Simulation summary

Compound	Symmetry	System	Functional	Seebeck coefficient (1e+18 cm⁻³ doping, 300 K) [μV/K]	Seebeck coefficient (1e+19 cm⁻³ doping, 300 K) [μV/K]	Seebeck coefficient (1e+20 cm⁻³ doping, 300 K) [μV/K]	Seebeck coefficient (1e+21 cm⁻³ doping, 300 K) [μV/K]
lanthanum titanium oxynitride (LaTiO2N)	I212121	free holes	HSE06+SOC	607	409	216	51